Crystal	Symmetry	System	Functional	Result
C₂Cl₁₆Si₆	No. 2	external pressure of 4.5 GPa	revPBE0	computed smallest valence-to-conduction band gap at the same k-point 6.632 eV
Ti₂Co₃S₂	No. 166	at the lattice parameters of Co₃Sn₂S₂	BLYP	net magnetization 0.14 Bohr magnetons per atom